Simulation summary

- Pb2OsZr6 (space group P-62m, No. 189): r2SCAN enthalpy of formation -0.36 eV atom⁻¹
- Al2GaRbTe5 (space group Cm, No. 8): r2SCAN+rVV10 magnetic moment 0.00 μ_B/atom
- NaNb4O6 (space group P4/mmm): r2SCAN D_calc 5.83 g/cm3, formation energy with respect to competing phases 56 meV atom⁻¹, cohesive energy 6.42 eV atom⁻¹, Fermi-level density of states 0.26 per eV per atom
- CdMgCs2Cl6 (space group P-3m1, No. 164): r2SCAN+rVV10 D_calc 3.60 g/cm3, formation energy with respect to competing phases 7 meV atom⁻¹, cohesive energy 3.36 eV atom⁻¹